Calculated properties

Crystal; System; Functional; Remark; Result
In-Ga-Zn oxide (amorphous, 10:1:1 metal atomic ratio); "O atom (bonded to 3 In and 1 Zn; 3.08 Å from the defect) at an O vacancy (charge +2; the missing O was bonded to 3 In and 1 Zn; nearest metals In at 2.0 Å, Zn at 2.2 Å, In at 2.2 Å, In at 2.9 Å and Zn at 3.1 Å)"; r²SCAN; "not checked against measurements; a learned potential made the glass; includes a lasting rearrangement of the glass; without the cell's charged background, about 0.2 eV higher per unit of positive charge; with the core hole its sign may differ"; "initial-state oxygen 1s core-electron binding energy minus its mean value in the film without defects 0.59 eV; ΔE_B(O 1s, initial state) with respect to the same site in the defect-free cell 0.28 eV"
non-crystalline In-Ga oxide of metal composition In:Ga = 1:5; "Ga atom (bonded to 5 O; 2.52 Å from the defect) at interstitial H (charge +1; as a hydroxyl; nearest metals Ga at 2.4 Å, Ga at 2.5 Å, Ga at 2.9 Å, In at 3.0 Å and Ga at 3.1 Å)"; r²SCAN; "such values missed their lab check; a learned potential made the glass; includes a lasting rearrangement of the glass"; "⁷¹Ga quadrupolar coupling constant C_Q 22.2 MHz; EFG asymmetry parameter η 0.30"
Ge impurity at the hcp-Ru Σ13(31-40)[0001] STGB; 1 solute atom per 0.83 nm²; r²SCAN; "only its sign was checked against measurements; the host has moments that may be an artifact"; "Rice-Wang embrittlement energy per solute atom, signed negative for embrittlers and positive for cohesion enhancers, solute not redistributed after cleavage -0.99 eV; change in ideal work of separation per area, solute remaining where cleavage leaves it -0.19 J m⁻²"
BAs (F-43m) with Zn on 3.12% of the B sites (1.1×10²¹ cm⁻³); periodic array of neutral dopants, at the undoped r2SCAN lattice, no spin-orbit coupling; TASK on r2SCAN geometries; not checked against measurements; "depth of E_F below the valence-band edge for rigid undoped-host bands with the same hole count 0.440 eV; density of states at E_F with the host bands unperturbed and E_F shifted to give the same hole concentration 4.2e+21 per eV per cm³"